Crystal, System, Theory, Remark, Result
hydroxylated monoclinic HfO2(001) (bridging OH density 7.6 nm⁻²), "band of the Hf-O stretch of O bonded to three Hf (mixed with the antisymmetric Hf-O stretch of O bonded to three Hf; the lower in wavenumber of 2 such; one mode per cell) at the reacting site after the step O-H* + O-HfCl3* → (O)2HfCl2* + HCl (earlier: HfCl4 binds at O-H and loses Cl as HCl; one surface proton had also moved), cell area 1.1 nm²", r2SCAN+rVV10, "not checked against measurements; the product may have lower forms; less sure, as it couples to atoms that were held", surface-normal component of the infrared intensity per cell 0.1 km/mol
α-cristobalite SiO2(101) surface with 4.9 single silanol groups per nm², "band of the O-H stretch of OH bonded to Si (one mode per cell) at the reacting site after the step O-HfCl3* + iPrOH → O-HfCl2(OiPr)* + HCl (earlier: HfCl4 binds at O-H and loses Cl as HCl), cell area 1.6 nm²", PBEsol, not checked against measurements; another conformer than in r2SCAN+rVV10; the product may have lower forms, surface-normal component of the infrared intensity per cell 1.0 km/mol
"adsorbed O atom on CH2CHCH2-precovered Ir(211), CH2CHCH2 precoverage 1.8 × 10¹⁴ cm⁻²", surface cell area 1.09 nm², RPBE//rev-vdW-DF2, the same calculation in rev-vdW-DF2 missed its lab check on clean surfaces, "formation energy (reference species: H2O(g), H2(g)) 0.21 eV; coverage-induced change in adsorption energy from the clean surface (positive if weaker) 0.14 eV"
AlP (F-43m) with Se on 6.25% of the P sites (1.5×10²¹ cm⁻³), "periodic array of neutral dopants, at the undoped r2SCAN lattice, no spin-orbit coupling", r2SCAN, not checked against measurements, number of delocalised electrons contributed per dopant 1
pristine Si(001)(2×1), "gain peak (mostly the antisymmetric stretch of H bonded to Ge and Si) in the infrared difference spectrum (after less before, reacting groups only, field normal to the surface, 20 cm-1 line width) of the step Ge2H6(g) → Ge2H5* + H* (at the two atoms of one dimer (bare Ge and bare Ge)), cell area 2.4 nm²", r2SCAN+rVV10, the product may have lower forms, harmonic normal-mode frequency 1694 1/cm
"amorphous multicomponent oxide with In, Ga and Zn cations in a mole ratio of 4:1:1", "O atom (bonded to 3 In and 1 Ga; 3.88 Å from the defect) at an O vacancy with one H 4.1 Å away (charge -1; as H on metal; the missing O was bonded to 3 In and 1 Ga; the metals nearest to the vacant site are In at 1.6 Å, In at 1.7 Å, In at 2.5 Å, In at 3.3 Å and In at 3.4 Å)", r2SCAN, "not checked against measurements; a learned potential made the glass; it may ionize in a larger cell; metals trap two of the electrons, and in HSE06 such forms are almost never as stable as charge +1; without the cell's charged background, about 0.2 eV higher per unit of positive charge; with the core hole its sign may differ", "ΔE_B(O 1s, initial state) with respect to the pristine-film O average -0.10 eV; defect-induced initial-state shift in the O 1s binding energy of the same atom -0.08 eV"
dissociation of adsorbed C2H2 into 2 adsorbed CH on the Al-terminated NiAl(100) surface, -, rev-vdW-DF2, not checked against measurements, "surface reaction energy ΔE, each adsorbate in its own cell -0.11 eV"
α-alumina, "nearest-neighbor Y_{Al}–Cl_{O} pair, lowest-energy structure taken separately for each charge", DD-r2SCAN, the supercell may bias an open shell's anisotropy; not checked against measurements, "lowest principal elastic dipole moment at charge +2 and E_F = E_v (positive sign: defect expands the lattice) 32.8 eV; elastic dipole tensor, middle principal component, q = +2, E_F at VBM, positive if the defect expands the lattice 40.3 eV; elastic dipole tensor, max. principal value (q = +2, E_F at VBM, > 0 for expansion) 54.4 eV"